Calculated properties

Compound  Space group  System  Functional  Result
HfSnS₂Se₂  P3̄m1  biaxially strained by -0.5% in the (0001) plane  DFT-LDA  volume 22.2 Å³ per atom
Co₂Zn₂Ge  P3̄m1  uniaxial [112̄0] strain of -2.4%  MACE-MPA-0 (machine-learned potential)  volume 13.7 Å³ per atom
Au₅Sn₂  P4/mmm  -  DFT (PBEsol)  elastic constant C33 130.1 GPa; elastic constant C44 29.42 GPa; Poisson's ratio (Hill average) 0.421; longitudinal speed of sound in a polycrystal 3.060 km/s; transverse speed of sound in a polycrystal 1.129 km/s; elastic Debye temperature 140.8 K
CaMg₂PdPt  Cmcm  -  DFT-LDA  density of states within about 0.4 eV of the Fermi level 0.358 states/eV per atom